Calculated properties

According to r2SCAN+D3(BJ), rhombohedral K$_{3}$RbBeSb$_{2}$ (space group R3m) has a mean atomic volume of 40.5 A^3/atom.